Computed values

## cubic copper (Fm-3m, cubic), C-N pair (interstitial C and interstitial N), pair at 2.81 Å in a cell of 108 lattice sites, bridged by 2 host atoms, 6 Cu in the first shell of C, 6 in that of N
DFT (r2SCAN) results
change in the relaxation volume on pairing: 0.1 Å³
largest displacement of a host atom: 0.19 Å
Bader charge of C: -0.91 e
shortest C-Cu distance: 1.87 Å
Bader charge of N: -1.19 e
shortest N-Cu distance: 1.88 Å